{"compound": "(101) surface of α-cristobalite SiO2 with 4.9 Q³ silanols per nm²", "system": "reaction O-GaEt2* + N2H4 → O-GaEt(NHNH2)* + C2H6 (co-reactant's ligand exchange; following O-H* + GaEt3 → O-GaEt2* + C2H6; the grafted Ga is bonded to one O and one OH of the surface), simulation box cross-sectional area: 1.63 nm2", "method": "HSE06-D3(BJ)//r2SCAN+rVV10 with a ωB97M-V cluster correction", "remark": "not checked against measurements", "E(separated products) − E(separated reactants) [eV]": -0.50, "ΔE (separated reactants → adsorbed products, before desorption) [eV]": -0.78, "ΔE for desorption of the volatile product [eV]": 0.28}
{"compound": "NH3* + F* → NH2* + HF* on Al/Cu-terminated θ-CuAl2(101)", "method": "optB88-vdW//rev-vdW-DF2", "remark": "not checked against measurements", "ΔE_rxn (species adsorbed separately) [eV]": 1.24}
{"compound": "MoO2I* → MoOI* + O* on the Mo/Si-terminated (110) surface of tetragonal MoSi2", "method": "r2SCAN+rVV10//rev-vdW-DF2", "remark": "this method puts whole depositions too far uphill", "ΔE_rxn (species adsorbed separately) [eV]": -0.25}
{"compound": "elementary step HCHO(ad) → HCO(ad) + H(ad) on acac-modified Ir(111) (ligand density 3.1 nm⁻²)", "system": "1.61 nm² cell, acac: acetylacetonate", "method": "optB88-vdW//rev-vdW-DF2", "remark": "not checked against measurements; the layer rearranges into a higher form than its reference, and a lower one may exist; the layer rearranges into a lower form than its reference; the layer has a lower arrangement that the search missed; the search may have missed a lower arrangement of the layer", "ΔE_rxn (species adsorbed separately) [eV]": -0.39}
{"compound": "amorphous SiOₓ with x = 1.75 (modelled as Si40O70)", "system": "reaction Si-Si + HBr → Si-Br + H-Si of one molecule with one Si-Si bond, at one 2.35 Å bond picked as typical, with the attacked Si bonded to 3 O and 1 Si, and the leaving Si to 3 O and 1 Si at angles of 106°, 109° and 117° to the bond", "method": "rev-vdW-DF2 on r2SCAN+rVV10 geometries", "remark": "the same calculation in r2SCAN+rVV10 missed its lab check on reaction energies; the glass is a bond-switching model; other bonds change too", "ΔrE relative to the infinitely separated molecule and glass, negative if exoergic [eV]": 1.03}
{"compound": "Y2O3 in non-crystalline form", "system": "reaction Y-O + H2 → Y-H + H-O of one molecule with one Y-O bond, lowest identified by screening such bonds", "method": "rev-vdW-DF2 on r2SCAN+rVV10 geometries", "remark": "the same calculation in r2SCAN+rVV10 missed its lab check on reaction energies; a learned potential made the glass; the search is unsure in glasses with a metal; the attacked bond doesn't fully break", "ΔrE relative to the infinitely separated molecule and glass, negative if exoergic [eV]": 0.02}
{"compound": "the reaction HfCpCl3* → Hf(cyclo[CCHCHCHCH])Cl3* + H* on Hf/N-terminated HfN(100)", "method": "optB88-vdW//rev-vdW-DF2", "remark": "this method puts whole depositions too far uphill", "ΔE_rxn (species adsorbed separately) [eV]": -0.85}
{"compound": "reaction Rh(acac)(cod)* + H* → Rh(cod)* + Hacac* on Rh(100)", "system": "Hacac: acetylacetone (enol), acac: acetylacetonate, cod: 1,5-cyclooctadiene", "method": "RPBE//rev-vdW-DF2", "remark": "this method puts whole depositions too far uphill", "ΔE_rxn (species adsorbed separately) [eV]": -0.85}